DFT results

At the r²SCAN level, the Y_Hf defect in ordered Hf0.5Zr0.5O2 (space group P-1) (an ordered alloy) shows a QTAIM charge of the Y atom with the defect in the +1 charge state of 2.23 e and a QTAIM charge of the Y atom with the defect in the -1 charge state of 2.23 e.
According to r2SCAN+rVV10, the Y_Mo defect in hexagonal MoTe2 has a QTAIM charge of the Y atom with the defect in the 0 charge state of 1.63 e, a QTAIM charge of the Y atom with the defect in the -1 charge state of 1.61 e, a QTAIM charge of the Y atom with the defect in the -2 charge state of 1.59 e and a QTAIM charge of the Y atom with the defect in the -3 charge state of 1.57 e.
According to r2SCAN+rVV10, the Y_As defect in monoclinic As2Te3 (on the 4i site with 3 Te neighbours at a mean 2.67 Å) has a QTAIM charge of the Y atom with the defect in the 0 charge state of 1.78 e.
According to r²SCAN, Y on Si's site in 3C-SiC (space group F-43m) (remark: this charge state isn't settled) has a QTAIM charge of the Y atom with the defect in the +1 charge state of 1.83 e.
According to r2SCAN+rVV10, a top Y atom (originally bonded to 5 O) carrying 3 Cl and 1 TMEDA (the surface has 3 H on its O atoms; TMEDA = tetramethylethylenediamine) on clean Y2O3(111) surface of the bixbyite phase (1.94 nm² cell) (remark: a state may be metastable) has an atomic charge of Y from Bader analysis of 2.16 e, a combined Bader charge of the ligands of -2.34 e, an outward displacement of the Y atom of 2.09 Å, a shortest yttrium–surface bond length of 2.01 Å and a number of surface bonds retained by the Y atom of 1.
At the r2SCAN+rVV10 level, a top Y atom (originally bonded to 8 F) carrying 1 PMe3 on (010)-oriented YF3 surface (1.66 nm² cell) shows an atomic charge of Y from Bader analysis of 2.37 e, a combined Bader charge of the ligands of 0.13 e, an outward displacement of the Y atom of 0.11 Å, a shortest yttrium–surface bond length of 2.28 Å and a number of surface bonds retained by the Y atom of 8.
According to r²SCAN, the Y_Mg defect in rock-salt MgO has a QTAIM charge of the Y atom with the defect in the +1 charge state of 2.12 e.
According to r²SCAN, the Y_Si defect in beta-Si3N4 (remark: this charge state isn't settled) has a QTAIM charge of the Y atom with the defect in the +2 charge state of 2.10 e and a QTAIM charge of the Y atom with the defect in the +1 charge state of 2.08 e.
At the r²SCAN level, Y on Si's site in alpha-quartz SiO2 (space group P3221) shows a QTAIM charge of the Y atom with the defect in the +1 charge state of 2.26 e and a QTAIM charge of the Y atom with the defect in the -1 charge state of 2.24 e.
According to r²SCAN, Y on Cd's site in zinc-blende CdS (space group F-43m) has a QTAIM charge of the Y atom with the defect in the +1 charge state of 2.01 e.
At the r²SCAN level, the Y_Al defect in wurtzite AlN (space group P6_3mc) shows a QTAIM charge of the Y atom with the defect in the 0 charge state of 1.97 e.
At the r²SCAN level, Y on Ba's site in tetragonal BaTiO3 (space group P4mm) (remark: the perfect host is probably unstable at 0 K) shows a QTAIM charge of the Y atom with the defect in the +1 charge state of 2.26 e.
According to r²SCAN, the Y_Nb defect in ferroelectric LiNbO3 (space group R3c) has a QTAIM charge of the Y atom with the defect in the +4 charge state of 2.27 e, a QTAIM charge of the Y atom with the defect in the +2 charge state of 2.25 e and a QTAIM charge of the Y atom with the defect in the -2 charge state of 2.24 e.
At the r²SCAN level, Y on Pb's site in Pb2ZrTiO6 (space group R3m) (on the 3a site with 9 O neighbours at a mean 2.77 Å) shows a QTAIM charge of the Y atom with the defect in the +1 charge state of 2.27 e.